Simulation summary

compound; symmetry; system; theory; calculated E_g [eV]
C8H8N4O2; P21/c; at 2 GPa; DD-RSH-CAM; 7.23